Within PBEsol+DMFT, CoPd5 (Cmmm) is found to have a largest lasting magnetic moment of any d shell in the paramagnetic regime of 1.916 μ_B and a highest instantaneous on-site magnetic moment of the d electrons of 2.011 μ_B. Within PBEsol+DMFT, a (001)-oriented MnP-type iron arsenide surface (11.8 Å film) (remark: not the ground state) is found to have a largest lasting magnetic moment of any d shell in the paramagnetic regime of 1.465 μ_B, a highest instantaneous on-site magnetic moment of the d electrons of 2.123 μ_B and a mass enhancement m*/m of 2.267.